{"compound": "RbKC2O2", "space_group": "Cmcm", "method": "HSE12", "remark": "doubtful: it includes the strain energy of another functional's geometry", "formation energy referenced to the I4/mmm phases of KCO and RbCO [meV per atom]": 5.457}
{"compound": "orthorhombic RbK₃C₄O₄", "space_group": "#38", "method": "SCAN", "remark": "doubtful: it includes the strain energy of another functional's geometry", "formation energy referenced to the I4/mmm phases of KCO and RbCO [meV per atom]": 6.130}